Tantalum incorporated on the hafnium sublattice in monoclinic HfO<sub>2</sub> (space group P2<sub>1</sub>/c) (charge -1, spin 1, about C1 symmetry, nucleus: Hf with 7 O at 2.06 to 2.25 Å, 3.39 Å from the atom with the most spin) was studied in HSE06 (remark: hardly checked against measurements for such a metal; the isotropic part lacks core polarization), where its principal ¹⁷⁷Hf hyperfine value (smallest in size) equals 6.21 MHz, its principal ¹⁷⁷Hf hyperfine value (middle in size) equals 6.64 MHz and its principal ¹⁷⁷Hf hyperfine value (largest in size) equals 6.86 MHz.